Simulation summary

With optB88-vdW, we obtain for the (100) facet of Rh₃Cu (I4/mmm) (3.7 Å thick film) a workfunction of 5.37 eV.

With HSE12, we obtain for the (10-10) surface of FeAl6Ge2 (P-62m) (11.7 Å film) a workfunction of 3.87 eV.

With HSE, we obtain for the (100) facet of CaRuIrSi₂ (I4̄m2) (6.2 Å thick film) (remark: doubtful) a workfunction of 4.37 eV.

With GGA-PBEsol, we obtain for Ag substituting for Cd in a sheet of CdI2 (1 in 12) a workfunction of 5.94 eV.